First-principles data

* TaCu in P-6m2: r²SCAN density of states within about 0.2 eV of the Fermi energy 0.582 states/eV per atom, mean magnitude of the group velocity on the Fermi surface 5.076 10⁵ m/s, orientationally averaged unscreened plasma frequency 5.461 eV, free-carrier plasma energy in the ab plane 5.569 eV, c-axis unscreened plasma energy 5.240 eV, ρ_0λ averaged over transport directions 9.819 10⁻¹⁶ Ω m²
* 1T-TiSe₂, uniaxially strained by +2.4% along [112̄0]: LDA density of states within about 0.2 eV of the Fermi energy 0.334 states/eV per atom, mean magnitude of the group velocity on the Fermi surface 4.215 10⁵ m/s, E(ε) − E(0) 3.365 meV atom⁻¹, uniaxial stress (tension positive) 2.642 GPa
* cubic MgZrCuAg in F4̄3m, cubic: TPSS density of states within about 0.2 eV of the Fermi energy 0.482 states/eV per atom, mean magnitude of the group velocity on the Fermi surface 4.581 10⁵ m/s
* cubic MgPdCuSi in F4̄3m, cubic: GAM density of states within about 0.2 eV of the Fermi energy 0.254 states/eV per atom, mean magnitude of the group velocity on the Fermi surface 9.780 10⁵ m/s, Hill shear modulus 64.38 GPa, Young's modulus E in the Hill approximation 168.1 GPa, C11 183.6 GPa, C12 123.9 GPa
* MgHfZn in P4/nmm: LDA density of states within about 0.2 eV of the Fermi energy 0.557 states/eV per atom
* rhombohedral Ge₂Si₇C in R3m, rhombohedral: LDA density of states within about 0.2 eV of the Fermi energy 0.075 states/eV per atom
* rhombohedral Ta₂W₄Mo in R3̄m, rhombohedral: r²SCAN density of states within about 0.2 eV of the Fermi energy 0.369 states/eV per atom
* triclinic PdPt₂TeS₄Se in P1, triclinic: HLE17 density of states within about 0.2 eV of the Fermi energy 0.244 states/eV per atom